Computed values

Calculations on Ga vacancy point defect near the junction of GaN(0001) and Al0.25Ga0.75N lattice-coherent with it in the plane (4.2 Å into the GaN from interface 2 (N-face (000-1) GaN against Al0.25Ga0.75N), site bonded to 4 N) with HSE06 (remark: one site in one model; the defect moves or rebonds away from this site; this method missed its lab check) yield an isotropic N-14 hyperfine coupling of the atom with the most spin (charge state +2) of 66.9 MHz.
Calculations on a three-N-backbonded Ga dangling bond plus NH2 near the interface between SiO2 and the polar faces of GaN (depth 0.7 Å in the GaN, Ga-polar (0001) face against SiO2, interface 1) with HSE06 (remark: one site in one model; its depth differs with its charge; this method missed its lab check) yield an isotropic N-14 hyperfine coupling of the atom with the most spin (charge state +1) of 41.3 MHz.
Calculations on a •N≡Ga3 dangling bond with an added Cl, near the interface of Si3N4 on polar-face Al0.25Ga0.75N (depth 1.0 Å in the Al0.25Ga0.75N, N-polar (000-1) face against Si3N4, interface 2) with HSE06 (remark: one site in one model; the passivant doesn't stay bonded at the defect; the defect moves or rebonds away from this site; this method missed its lab check) yield an isotropic N-14 hyperfine coupling of the atom with the most spin (charge state -1) of 51.2 MHz.
Calculations on the oxygen vacancy with an added nitrogen atom near the interface of monoclinic HfO2(001) deposited on amorphous SiO2 (0.8 Å from interface 2, on the monoclinic HfO2 side) with HSE06 (remark: one site in one model; the passivant doesn't stay bonded at the defect; this method missed its lab check) yield an isotropic N-14 hyperfine coupling of the atom with the most spin (charge state +4) of 37.1 MHz.